Computed values

Within r2SCAN+U, Sr2Fe2F10·H2O (Cmce) is found to have a net spin moment of 0.0 μ_B/atom.

Within r2SCAN+rVV10, the strontium cerium protactinium arsenide Sr2CePaAs4 (P2/m, No. 10) is found to have a net spin moment of 0.1 μ_B/atom.

Tl3CrNp3Se8 (R-3m) was studied in r2SCAN+rVV10, where its net spin moment equals 0.0 μ_B/atom.

the Y-Fe-Sn compound Y2FeSn6 (Cmmm, No. 65) was studied in r2SCAN, where its net spin moment equals 0.0 μ_B/atom.

the cerium silicide CeSi5 (Immm, No. 71) was studied in r2SCAN, where its net spin moment equals 0.0 μ_B/atom.

Within r2SCAN+U, the cesium potassium vanadium fluoride Cs2KV3F12 (P-1, No. 2) is found to have a net spin moment of 0.3 μ_B/atom.

Within r2SCAN+rVV10, the lithium thallium uranium sulfide LiTl3U2S6 (C2/m, No. 12) is found to have a net spin moment of 0.0 μ_B/atom.

Within r2SCAN, H1 P1 Pd2 Pu1 (Cmcm, No. 63) is found to have a net spin moment of 0.0 μ_B/atom.

Within r2SCAN, the scandium vanadium boride Sc2VB6 (P6/mmm, No. 191) is found to have a net spin moment of 0.0 μ_B/atom.

the scandium hafnium zirconium silicide ScHfZr4Si4 (P4/m, No. 83) was studied in r2SCAN, where its net spin moment equals 0.1 μ_B/atom.

the cobalt indium oxide Co4InO8 (Cm, No. 8) was studied in r2SCAN+U, where its net spin moment equals 0.1 μ_B/atom.

Within r2SCAN, the zirconium chromium aluminum germanide Zr3CrAl3Ge2 (P-62m, No. 189) is found to have a net spin moment of 0.0 μ_B/atom.

the strontium manganese chloride SrMn2Cl6 (P-31m, No. 162) was studied in r2SCAN+U+rVV10, where its net spin moment equals 0.0 μ_B/atom.

Within r2SCAN+rVV10, the thallium cerium indium sulfide Tl3Ce3InS8 (R-3m, No. 166) is found to have a net spin moment of 0.0 μ_B/atom.

Within r2SCAN+U, the strontium iron fluoride Sr2FeF7 (P21/c, No. 14) is found to have a net spin moment of 0.0 μ_B/atom.

TiF3 (Cmmm) was studied in r2SCAN+U, where its net spin moment equals 0.0 μ_B/atom.

Within r2SCAN+U, BiCr2GeO8 (Cmmm) is found to have a net spin moment of 0.4 μ_B/atom.

the sodium plutonium bromide NaPuBr6 (R-3, No. 148) was studied in r2SCAN+rVV10, where its net spin moment equals 0.0 μ_B/atom.

Within r2SCAN, the Mn-Fe-Ga compound MnFeGa (P63/mmc, No. 194) is found to have a net spin moment of 2.0 μ_B/atom.

Within r2SCAN+U, Bi6 Co1 O16 S2 (C2, No. 5) is found to have a net spin moment of 0.1 μ_B/atom.

the sodium lanthanum bromide Na4La2Br9 (P-3c1, No. 165) was studied in r2SCAN+rVV10, where its net spin moment equals 0.1 μ_B/atom.

Within r2SCAN, SrCa (P4/nmm) is found to have a net spin moment of 0.2 μ_B/atom.

Within r2SCAN+rVV10, the potassium europium bismuth antimonide K2Eu2BiSb (P4mm, No. 99) is found to have a net spin moment of 2.3 μ_B/atom.

CsGe2VBr8 (P-3) was studied in r2SCAN+U+rVV10, where its net spin moment equals 0.0 μ_B/atom.